Computed values

We ran LDA on Cu₂ZnSnS₄ (copper zinc tin sulfide) (space group C2) and found that its energy per atom referenced to the I-42m atomic arrangement is -2.623 meV/atom.
When Cd2SnGeAs4 (space group C2) is calculated with PBEsol, the energy per atom referenced to the I-42m atomic arrangement is -34.90 meV/atom.